Simulation summary

- Ta3W(PO4)6 [R3]: HSE06 sizes of the largest moments within atomic spheres (W) 1.48 μB